{"formula": "TaBe3", "sg": "R-3m", "case": "(01-12) surface", "xc": "r2SCAN", "surface energy γ [J/m²]": 2.93}
{"formula": "(001)-oriented Ho₂SnTe surface", "sg": "#141", "xc": "r2SCAN", "surface energy γ [J/m²]": 0.62}
{"formula": "(103)-oriented Mo₅B₃ surface", "sg": "#140", "xc": "r2SCAN", "surface energy γ [J/m²]": 3.27}
{"formula": "CrRu3", "sg": "P63/mmc", "case": "(10-12) surface", "xc": "r2SCAN", "surface energy γ [J/m²]": 2.80}
{"formula": "(10-1)-oriented InSn₄Bi surface", "sg": "#12", "xc": "r2SCAN", "remark": "perhaps lowered by a distortion", "surface energy γ [J/m²]": 0.23}
{"formula": "Ti2GaSb3", "sg": "P-4m2", "case": "(112) surface", "xc": "r2SCAN", "surface energy γ [J/m²]": 0.95}
{"formula": "(112)-oriented SrSn₃Te₄ surface", "sg": "#123", "xc": "r²SCAN+rVV10", "surface energy γ [J/m²]": 0.40}
{"formula": "(11-3)-oriented Ti₂NbC surface", "sg": "#12", "xc": "r2SCAN", "surface energy γ [J/m²]": 2.10}
{"formula": "(112)-oriented RuCu₂Zn₅ surface", "sg": "#139", "xc": "r2SCAN", "surface energy γ [J/m²]": 1.46}
{"formula": "Ti2CdC", "sg": "P63/mmc", "case": "(0001) surface", "xc": "PBEsol", "surface energy γ [J/m²]": 1.58}
{"formula": "(10-1)-oriented BiPd₂O₄ surface", "sg": "#2", "xc": "r2SCAN", "surface energy γ [J/m²]": 1.10}
{"formula": "Bi6VO12", "sg": "R-3", "case": "(10-11) surface", "xc": "r2SCAN", "surface energy γ [J/m²]": 0.13}
{"formula": "(001)-oriented Mn₅Ga₂Si surface", "sg": "#63", "xc": "r2SCAN", "surface energy γ [J/m²]": 1.44}
{"formula": "Ti3NbIn2N2", "sg": "P3m1", "case": "(10-11) surface", "xc": "LDA", "surface energy γ [J/m²]": 1.99}
{"formula": "Ti6PdGaN2", "sg": "Fm-3m", "case": "(110) surface", "xc": "r2SCAN", "surface energy γ [J/m²]": 2.28}
{"formula": "(010)-oriented Sc₇V₈MoO₃₂ surface", "sg": "#5", "xc": "r2SCAN", "surface energy γ [J/m²]": 0.52}
{"formula": "(10-13)-oriented Bi₄CdTe₇ surface", "sg": "#164", "xc": "r²SCAN+rVV10", "remark": "may be polar", "surface energy γ [J/m²]": 0.46}
{"formula": "(100)-oriented Ga₁₅SbTe₈Se₃₂ surface", "sg": "#82", "xc": "r2SCAN", "surface energy γ [J/m²]": 0.22}
{"formula": "(101)-oriented K₃SeI surface", "sg": "#62", "xc": "r²SCAN+rVV10", "surface energy γ [J/m²]": 0.24}
{"formula": "B2 ScZn", "sg": "Pm-3m", "case": "(211) surface", "xc": "r2SCAN", "surface energy γ [J/m²]": 1.56}
{"formula": "(10-11)-oriented Ba₅Zn₅In surface", "sg": "#187", "xc": "r2SCAN", "remark": "perhaps lowered by a distortion", "surface energy γ [J/m²]": 0.50}
{"formula": "(10-12)-oriented SrCa₂P₂ surface", "sg": "#164", "xc": "r2SCAN", "surface energy γ [J/m²]": 0.69}
{"formula": "(411)-oriented silicon tetrafluoride surface", "sg": "#217", "xc": "r²SCAN+rVV10", "surface energy γ [J/m²]": 0.13}
{"formula": "(11-21)-oriented MnBe₂ surface", "sg": "#194", "xc": "r2SCAN", "surface energy γ [J/m²]": 2.81}
{"formula": "(103)-oriented Sr₃Mg₂O₅ surface", "sg": "#71", "xc": "r2SCAN", "remark": "may be polar", "surface energy γ [J/m²]": 1.03}
{"formula": "PtICl", "sg": "P-1", "case": "(101) surface", "xc": "r2SCAN", "surface energy γ [J/m²]": 0.05}
{"formula": "(01-15)-oriented AgSn₄Se₈ surface", "sg": "#166", "xc": "RPBE", "surface energy γ [J/m²]": 0.12}
{"formula": "LiRhAl2", "sg": "Fm-3m", "case": "(331) surface", "xc": "r2SCAN", "surface energy γ [J/m²]": 1.45}
{"formula": "(001)-oriented MgHgSnSe₄ surface", "sg": "#82", "xc": "r²SCAN+rVV10", "surface energy γ [J/m²]": 0.40}
{"formula": "(111)-oriented GdNi₄In surface", "sg": "#216", "xc": "r2SCAN", "surface energy γ [J/m²]": 1.69}
{"formula": "(001)-oriented dysprosium niobate surface", "sg": "#88", "xc": "r2SCAN", "surface energy γ [J/m²]": 1.03}
{"formula": "(032)-oriented Be₈Sn₇CAs₁₂P₄ surface", "sg": "#1", "xc": "r2SCAN", "remark": "may be polar", "surface energy γ [J/m²]": 0.80}